Zr2GeSi3O12 (space group P2); MACE-MPA-0+D3(BJ) (machine-learned potential) (remark: doubtful: the cell and its end members may not have kept one structure); energy of mixing from GeSiO4 and ZrSiO4 in the P2 structure -39.34 meV/atom
ZrGe2Si3O12 (space group P1); B3LYP (remark: doubtful: it includes the strain energy of another functional's geometry); energy of mixing from GeSiO4 and ZrSiO4 in the P2 structure 4.464 meV/atom